At the DFT-HSE06 level, Zr$_2$SO in No. 187 shows a calculated bandgap energy of 0.00 eV. According to optB86b-vdW, an isolated sheet of indium(II) telluride (180°-twisted bilayer, Te-on-Te stacking) has an EA of 4.18 eV. At the DFT-HSE06 level, niobium tetratelluride in No. 124 shows a calculated bandgap energy of 0.00 eV. When it is measured, the band gap is 0 eV (metallic, no gap). At the LDA (VWN) level, ordered EuSe$_{0.5}$Te$_{0.5}$ in No. 123 shows a net magnetization of 3.48 Bohr magnetons per atom.